Calculated properties

When an yttrium adatom on aluminum (111) is calculated with transition-state theory on PBEsol with r²SCAN+rVV10's prefactor (remark: the same calculation in r2SCAN+rVV10 missed its lab check on barriers; only a scale, as the barrier is under 3 kT), the surface-diffusion hop rate per path, lowest-barrier direction, 400 °C is 1.2e+11 s⁻¹.

When a single Co adatom on a single pseudomorphic layer of Re on Ru(0001) is calculated with transition-state theory on r²SCAN+rVV10 (remark: not checked against measurements; the added element's arrangement is assumed), the surface-diffusion hop rate per path, lowest-barrier direction, 25 °C is 8.5e+08 s⁻¹, the surface-diffusion hop rate per path, lowest-barrier direction, 100 °C is 4.3e+09 s⁻¹, the surface-diffusion hop rate per path, lowest-barrier direction, 250 °C is 2.8e+10 s⁻¹ and the surface-diffusion hop rate per path, lowest-barrier direction, 400 °C is 7.7e+10 s⁻¹.

When a silicon adatom on rhodium (100) is calculated with transition-state theory on RPBE with r²SCAN+rVV10's prefactor (remark: the same calculation in r2SCAN+rVV10 missed its lab check on barriers), the surface-diffusion hop rate per path, lowest-barrier direction, 25 °C is 1.2e-08 s⁻¹, the surface-diffusion hop rate per path, lowest-barrier direction, 100 °C is 0.00018 s⁻¹, the surface-diffusion hop rate per path, lowest-barrier direction, 250 °C is 11 s⁻¹ and the surface-diffusion hop rate per path, lowest-barrier direction, 400 °C is 4900 s⁻¹.

We ran transition-state theory on r²SCAN+rVV10 with PBEsol's prefactor on a titanium adatom on iridium (110) (remark: this method missed its lab check on barriers; the program warned about an electronic state; the slab's magnetism may be an artefact) and found that its surface-diffusion hop rate per path, lowest-barrier direction, 25 °C is 140000 s⁻¹, its surface-diffusion hop rate per path, lowest-barrier direction, 100 °C is 3.9e+06 s⁻¹, its surface-diffusion hop rate per path, lowest-barrier direction, 250 °C is 1.7e+08 s⁻¹ and its surface-diffusion hop rate per path, lowest-barrier direction, 400 °C is 1.4e+09 s⁻¹.

When an isolated Co adatom on Au(111) under 1.5% biaxial tensile strain is calculated with transition-state theory on PBEsol with r²SCAN+rVV10's prefactor (remark: not checked against measurements; only a scale, as the barrier is under 3 kT), the surface-diffusion hop rate per path, lowest-barrier direction, 250 °C is 2.6e+11 s⁻¹ and the surface-diffusion hop rate per path, lowest-barrier direction, 400 °C is 4.5e+11 s⁻¹.

When one W atom adsorbed on two Ag monolayers grown pseudomorphically on Pt(111) is calculated with transition-state theory on r²SCAN+rVV10 with PBEsol's prefactor (remark: not checked against measurements; the slab's magnetism may be an artefact; the added element's arrangement is assumed; only a scale, as the barrier is under 3 kT), the surface-diffusion hop rate per path, lowest-barrier direction, 25 °C is 5.7e+11 s⁻¹, the surface-diffusion hop rate per path, lowest-barrier direction, 100 °C is 6.8e+11 s⁻¹, the surface-diffusion hop rate per path, lowest-barrier direction, 250 °C is 8.3e+11 s⁻¹ and the surface-diffusion hop rate per path, lowest-barrier direction, 400 °C is 9.2e+11 s⁻¹.

We ran transition-state theory on RPBE with rev-vdW-DF2's prefactor on an adsorbed Nb monomer on the clean (001) surface of beta-Mo2N (remark: the same calculation in r2SCAN+rVV10 missed its lab check on barriers; the adatom is metastable, as it's lower once it enters or rearranges the surface) and found that its surface-diffusion hop rate per path, lowest-barrier direction, 25 °C is 290 s⁻¹, its surface-diffusion hop rate per path, lowest-barrier direction, 100 °C is 29000 s⁻¹, its surface-diffusion hop rate per path, lowest-barrier direction, 250 °C is 5.6e+06 s⁻¹ and its surface-diffusion hop rate per path, lowest-barrier direction, 400 °C is 1e+08 s⁻¹.

When a single Ir adatom on Si(111), with one F on each top Si atom is calculated with transition-state theory on HSE06//r²SCAN+rVV10 with r²SCAN+rVV10's prefactor (remark: the same calculation in r2SCAN+rVV10 missed its lab check on barriers; it lies within the top layers, so is no ordinary adatom; the saddle lies beneath the surface; may depend on the cell and k-mesh; an idealized termination), the surface-diffusion hop rate per path, lowest-barrier direction, 25 °C is 220 s⁻¹, the surface-diffusion hop rate per path, lowest-barrier direction, 100 °C is 23000 s⁻¹, the surface-diffusion hop rate per path, lowest-barrier direction, 250 °C is 4.6e+06 s⁻¹ and the surface-diffusion hop rate per path, lowest-barrier direction, 400 °C is 8.7e+07 s⁻¹.